Calculated properties

Formula; Symmetry; System; Functional; Remark; Result
Hf2CSe; P63/mmc; neutral Se-on-C antisite, 32-atom cell; r²SCAN; -; DOS within ~0.4 eV of E_F 0.278 states/eV per atom
Co4PdSe8; I-4m2; Zn substituting for Co, 1 in 8; OFR2; -; DOS within ~0.4 eV of E_F 0.616 states/eV per atom
VNiGa; P6_3/mmc; Va(Ga)^{0} center, 36-atom cell; HSE; -; DOS within ~0.4 eV of E_F 0.531 states/eV per atom
TiNbAu; P4/nmm; Au(Nb)^{0} center, 24-atom cell; WC; -; DOS within ~0.4 eV of E_F 0.813 states/eV per atom
ScWCr4; F-43m; neutral Cr vacancy, 24-atom cell; DFT-LDA; -; DOS within ~0.4 eV of E_F 0.883 states/eV per atom
perovskite Ti3AlC; -; Mg(Al) center, 1 in 8; r²SCAN; -; DOS within ~0.4 eV of E_F 0.616 states/eV per atom
ordered Cu5Hg2Al0.5Ga0.5; Cmmm; -; r²SCAN+D3(BJ)+SOC; -; DOS within ~0.4 eV of E_F 0.236 states/eV per atom
Ba2Cd2Sb3; C2/m; -; GGA-PBEsol; doubtful: it relaxed to a cell whose proportions differ from the given one's by over 8%; DOS within ~0.4 eV of E_F 0.080 states/eV per atom
Ta2Nb2MoSe10; R3m; neutral Ta vacancy (site 2 of 2), 45-atom cell; r²SCAN+D3(BJ)-ATM; -; DOS within ~0.4 eV of E_F 0.540 states/eV per atom
CoGa5; I4/mcm; Al(Ga) center (2-fold site), 1 in 20; HSE; -; DOS within ~0.4 eV of E_F 0.251 states/eV per atom
NbV4Pt5; P4/mmm; Fe(Pt) center (site 3 of 3), 10% Fe; mBEEF; -; DOS within ~0.4 eV of E_F 0.785 states/eV per atom
TiTa6W; Pm-3; Zr(W) center, 1 in 4; GGA-PBEsol; -; DOS within ~0.4 eV of E_F 1.048 states/eV per atom
Pt8Ag3PdGe4; Cm; -; r²SCAN; -; "DOS within ~0.4 eV of E_F 0.349 states/eV per atom; E_mix (ref. Pt2PdGe and Pt2AgGe, both C2/m) 2.380 meV/atom"
WMo5N6; R32; Sb substituting for Mo (site 1 of 3), 1 in 20; GGA-PBEsol; -; DOS within ~0.4 eV of E_F 0.527 states/eV per atom
Hf2CoAl8; Cmmm; Sn(Al) center (site 1 of 3), 1 in 24; GGA-PBEsol; -; DOS within ~0.4 eV of E_F 0.385 states/eV per atom
Hf2IrAl3; R-3m; -; rSCAN; -; DOS within ~0.4 eV of E_F 0.586 states/eV per atom
TiMoMn4; F-43m; Ag(Ti) center, 1 in 4; DFT-LDA; -; DOS within ~0.4 eV of E_F 1.351 states/eV per atom
PdCuAsO; P4/nmm; -; r²SCAN; -; DOS within ~0.4 eV of E_F 0.541 states/eV per atom
RuRh2Ga3; P4/mmm; -; rev-vdW-DF2; -; DOS within ~0.4 eV of E_F 0.356 states/eV per atom
La8P3NTe4; R-3m; P(Te)^{0} center (site 2 of 2), 32-atom cell; HSE12s; -; DOS within ~0.4 eV of E_F 0.321 states/eV per atom
ordered Si0.5Ge0.125Sn0.375; R3; Sn(Ge)^{0} center, 32-atom cell; GGA-PBEsol; -; DOS within ~0.4 eV of E_F 0.322 states/eV per atom
Ba4Cu3O6Se; Im-3m; neutral O vacancy, 28-atom cell; GGA-PBEsol; -; DOS within ~0.4 eV of E_F 0.210 states/eV per atom
Ba2Mg3Ag; R-3m; Va(Ag)^{0} center, 24-atom cell; TASK; -; DOS within ~0.4 eV of E_F 0.751 states/eV per atom
AuAg2GeSe4; I-4; Ag(Ge)^{0} center, 32-atom cell; r²SCAN; doubtful: the average over energy may be far from the value at the Fermi level itself, and can even change the other way; DOS within ~0.4 eV of E_F 0.537 states/eV per atom